{"formula": "InGaZnO4", "sg": "P2/m, monoclinic", "case": "O–Mg defect pair (O_i–Mg_Zn), Ga and Zn ordered in rows, charge +1, spin 1/2, about Cs symmetry, nucleus: O with 2 Ga at 1.86 to 2.14 Å, 1 Mg at 1.97 Å and 1 Zn at 1.98 Å, 2.58 Å from the atom with the most spin, mean of 2 alike", "xc": "PBEsol on HSE06 geometries", "isotropic ¹⁷O hyperfine constant A_iso [MHz]": -4.75, "anisotropic ¹⁷O hyperfine coupling constant b (A∥ = a + 2b) [MHz]": -9.24, "¹⁷O quadrupole coupling constant [MHz]": -2.62, "N↑ − N↓ in the atom's Voronoi cell [electrons]": 0.055}
{"formula": "amorphous In-Ga-Zn-O (In:Ga:Zn = 2:1:2)", "case": "In atom (bonded to 5 O; 3.20 Å from the defect) at an O vacancy holding two H (charge +2; as one H on metal and a hydroxyl; the missing O was bonded to 1 In, 1 Ga and 2 Zn; nearest metals Zn at 1.8 Å, Zn at 2.0 Å, Ga at 2.2 Å, In at 2.9 Å and Zn at 3.3 Å)", "xc": "DFT-r2SCAN", "remark": "such values missed their lab check, which had only other elements; a learned potential made the glass", "C_Q(¹¹⁵In) [MHz]": 174, "electric-field-gradient (EFG) asymmetry η": 0.62}
{"formula": "gaseous FeCp(SiH3)(CO)⁺", "case": "rearranged, cation of: carbonyl(cyclopentadienyl)(silyl)iron", "xc": "ωB97M-V//ωB97X-D3(BJ)", "remark": "a ground state's spin is unsure", "ground-state 2S + 1 value": 2}
{"formula": "Si–N scission by H2O (aq, H3PO4-assisted) at corner Si(OH)-NH of cage Si4(NH)6 (Si3N4 cluster model, H at other corners)", "case": "3 further explicit waters, etchant at 1 mol/L, associative path", "xc": "r2SCAN-D4/SMD//B3LYP-D4", "remark": "this method missed its lab check", "Gibbs energy of the third reaction intermediate (adduct) minus the summed Gibbs energies of the individual reactants at 25 °C [kJ/mol]": -19.9, "Gibbs free energy of the fourth transition state (2 H transfers) relative to the separated reactants at 25 °C [kJ/mol]": -25.2, "relative Gibbs energy of intermediate 4 (adduct, 25 °C, separated reactants taken as zero) [kJ/mol]": -31.8, "Gibbs energy change from the separated reactants to the fifth intermediate (adduct) at 25 °C [kJ/mol]": -23.8, "product-complex free energy at 25 °C, referenced to the free reactants [kJ/mol]": -117.9}
{"formula": "a-SiO2 with an OH site density of 4.1 sites/nm²", "case": "bis(tert-butylimido)bis(dimethylamido)molybdenum adsorbed on a full inhibitor layer of (dimethylamino)trimethylsilane (bound by SiMe3(NMe2) + H* → SiC3H9* + C2H7N; 2.8 per nm²), less one molecule per cell,, 1.45 nm² cell", "xc": "transition-state theory on HSE06-D3(BJ)//r2SCAN+rVV10", "remark": "not checked against measurements; one patch of a glass that a learned potential made; the slab has a lower form; with estimated vibrations", "log10 k_des (k_des in s⁻¹) for desorption of the intact molecule at 150 °C": 11.1, "log10 k_des (k_des in s⁻¹) for desorption of the intact molecule at 250 °C": 12.7}
{"formula": "gaseous AlMe3(PH3)", "case": "name: trimethyl(phosphine)aluminium", "xc": "PBE0-D3(BJ)//ωB97X-D3(BJ)", "remark": "not checked against measurements; the ion is at best metastable", "vertical detachment energy of the anion [eV]": 1.21}
{"formula": "clean Rh(111)", "case": "surface Rh atom (bonded to 9 Rh, and to 2 C of the adsorbate; 0.1 Å above the adsorbate-free surface's top heavy atom) beside intact adsorbed C2H2, coverage 1.01 per nm²", "xc": "r2SCAN on r2SCAN+rVV10 geometries", "ground-state Bader charge of Rh [e]": 0.08, "QTAIM charge of Rh in the presence of the core hole, including the hole's charge [e]": -0.04}
{"formula": "wurtzite ZnO with 41.7% Mg on the cation sublattice", "case": "stress-free, one quasi-random Zn28Mg20O48 cell, uniform polarization reversal through the layered hexagonal structure", "xc": "DFT (LDA)", "remark": "not checked against measurements", "energy barrier to polarisation reversal, ΔEb [meV per formula unit]": 42.7, "reaction energy of polarization switching, E_final − E_initial, without dopant rearrangement [meV per formula unit]": 0.0}